| Compound | Symmetry | Functional | Calculated energy gap between occupied and unoccupied states [eV] |
|---|---|---|---|
| monoclinic ordered In$_{0.875}$Ga$_{0.125}$As | No. 6 | LDA | 0.019 |